HSE06 on r2SCAN geometries predicts that a Zn atom (bonded to 4 O; 2.47 Å from the defect) at interstitial H (charge -1; as a hydroxyl; nearest metals Ga at 2.4 Å, Zn at 2.5 Å, Ga at 2.7 Å, In at 2.9 Å and Zn at 3.0 Å) in amorphous InGaZnO4 of low density (5.53 g/cm³) (remark: such values missed their lab check; a learned potential made the glass; metals trap two of the electrons, and in HSE06 such forms are almost never as stable as charge +1; includes a lasting rearrangement of the glass) has a ⁶⁷Zn NMR quadrupolar coupling parameter C_Q of 23.0 MHz. DFT-r2SCAN gives a Zn atom (bonded to 4 O; 2.35 Å from the defect) at an O vacancy (charge +2; the missing O was bonded to 1 Ga and 2 Zn; nearest metals Zn at 2.0 Å, Ga at 2.1 Å, Zn at 2.3 Å, In at 3.5 Å and Ga at 3.6 Å) in non-crystalline In–Ga–Zn oxide with [In]:[Ga]:[Zn] = 4:2:3 (remark: such values missed their lab check; a learned potential made the glass) a ⁶⁷Zn NMR quadrupolar coupling parameter C_Q of 40.1 MHz and an electric-field-gradient (EFG) asymmetry η of 0.86. LAK on r2SCAN geometries gives a Zn atom (bonded to 4 O; 3.87 Å from the defect) at interstitial H (charge -1; as a hydroxyl; nearest metals Zn at 2.2 Å, Zn at 2.7 Å, In at 2.7 Å, Zn at 2.7 Å and Zn at 2.8 Å) in non-crystalline In–Ga–Zn oxide with [In]:[Ga]:[Zn] = 1:1:4 (remark: such values missed their lab check; a learned potential made the glass; it may ionize in a larger cell; metals trap two of the electrons, and in HSE06 such forms are almost never as stable as charge +1) a ⁶⁷Zn NMR quadrupolar coupling parameter C_Q of 22.0 MHz.